Calculated properties

Within r2SCAN meta-GGA, K$_3$GaF$_6$ [P2$_1$/c] is found to have a Ga–F nearest-neighbor distance of 1.90 Å and a K–F nearest-neighbor distance of 2.54 Å.
Within r2SCAN meta-GGA, Au$_4$In$_3$Sn [I4/mmm] is found to have an Au–In nearest-neighbor distance of 2.83 Å and an Au–Sn nearest-neighbor distance of 2.83 Å.
β-SbO$_2$ [C2/c] was studied in r2SCAN meta-GGA, where its Sb–O nearest-neighbor distance equals 1.97 Å.
CrFe$_3$Rh$_6$ [P2$_1$/m] was studied in r2SCAN meta-GGA, where its Cr–Rh nearest-neighbor distance equals 2.57 Å, its Fe–Rh nearest-neighbor distance equals 2.57 Å and its first-neighbor distance r(Rh–Rh) equals 2.64 Å.
TlPuTiCl$_6$ [C2/c] was studied in r²SCAN+U+rVV10, where its Ti–Cl nearest-neighbor distance equals 2.54 Å, its Pu–Cl nearest-neighbor distance equals 2.72 Å and its Tl–Cl nearest-neighbor distance equals 3.14 Å.
Within r2SCAN meta-GGA, CaYPd$_6$ [P4/mmm] is found to have a first-neighbor distance r(Pd–Pd) of 2.88 Å, an Y–Pd nearest-neighbor distance of 2.88 Å and a Ca–Pd nearest-neighbor distance of 2.90 Å.
Within r2SCAN meta-GGA, Mn$_2$Ni$_5$Sn [Pbam] is found to have a Mn–Ni nearest-neighbor distance of 2.45 Å, a first-neighbor distance r(Ni–Ni) of 2.53 Å and a Ni–Sn nearest-neighbor distance of 2.57 Å.
Cu$_2$ZrSb$_2$O$_4$Se$_2$ [I4/mmm] was studied in r2SCAN meta-GGA, where its Sb–O nearest-neighbor distance equals 2.23 Å, its Zr–O nearest-neighbor distance equals 2.24 Å and its Cu–Se nearest-neighbor distance equals 2.49 Å.
Within r2SCAN meta-GGA, Rb$_2$Cd$_2$O$_3$ [P2$_1$/c] is found to have a Cd–O nearest-neighbor distance of 2.15 Å and a Rb–O nearest-neighbor distance of 2.80 Å.
Within r2SCAN meta-GGA, PaPdPN [P4/nmm] is found to have a Pa–N nearest-neighbor distance of 2.29 Å and a Pd–P nearest-neighbor distance of 2.44 Å.
Within r2SCAN meta-GGA, CrPS [P213] is found to have a P–S nearest-neighbor distance of 2.15 Å and a Cr–P nearest-neighbor distance of 2.44 Å.
Within r2SCAN meta-GGA, MoGaB [Cmcm] is found to have a first-neighbor distance r(B–B) of 1.81 Å, a Ga–B nearest-neighbor distance of 2.32 Å and a Mo–B nearest-neighbor distance of 2.33 Å.
Within r2SCAN meta-GGA, G-phase Ta$_6$Ni$_{16}$Ge$_7$ is found to have a Ni–Ge nearest-neighbor distance of 2.30 Å and a Ta–Ni nearest-neighbor distance of 2.69 Å.
Within r2SCAN meta-GGA, MoIrPt [Imm2] is found to have a Mo–Ir nearest-neighbor distance of 2.71 Å and an Ir–Pt nearest-neighbor distance of 2.73 Å.
Within r2SCAN meta-GGA, Au5In6 [C2/m] is found to have an Au–In nearest-neighbor distance of 2.78 Å.
NdCuS$_2$ [P2$_1$/c] was studied in r2SCAN meta-GGA, where its Cu–S nearest-neighbor distance equals 2.32 Å and its Nd–S nearest-neighbor distance equals 2.83 Å.
AgAsF6 [P-31c] was studied in r2SCAN meta-GGA, where its As–F nearest-neighbor distance equals 1.74 Å and its Ag–F nearest-neighbor distance equals 2.47 Å.
Within r²SCAN+rVV10, NaPb2PuBr8 [P-1] is found to have a Pu–Br nearest-neighbor distance of 2.87 Å, a Pb–Br nearest-neighbor distance of 2.93 Å and a Na–Br nearest-neighbor distance of 2.94 Å.
Ti4AuZn3 [Pmma] was studied in r2SCAN meta-GGA, where its Ti–Zn nearest-neighbor distance equals 2.78 Å and its Au–Zn nearest-neighbor distance equals 2.80 Å.
Mg$_3$Pd$_2$Au [P4/mmm] was studied in r2SCAN meta-GGA, where its Mg–Pd nearest-neighbor distance equals 2.74 Å and its Mg–Au nearest-neighbor distance equals 2.82 Å.
Ag$_5$In$_2$O$_6$ [P$\bar{3}$1m] was studied in r2SCAN meta-GGA, where its Ag–O nearest-neighbor distance equals 2.06 Å and its In–O nearest-neighbor distance equals 2.17 Å.
Within r2SCAN meta-GGA, Si [Cm] is found to have a first-neighbor distance r(Si–Si) of 2.30 Å.
Within r²SCAN+rVV10, SrMg$_5$Sb$_4$ [P$\bar{3}$m1] is found to have a Mg–Sb nearest-neighbor distance of 2.83 Å and a Sr–Sb nearest-neighbor distance of 3.36 Å.
Within r²SCAN+rVV10, C$_5$H$_{12}$CuIN$_2$S [P$\bar{1}$] is found to have a H–C nearest-neighbor distance of 1.09 Å, a N–C nearest-neighbor distance of 1.17 Å, a C–S nearest-neighbor distance of 1.65 Å, a N–Cu nearest-neighbor distance of 1.92 Å and a Cu–I nearest-neighbor distance of 2.62 Å.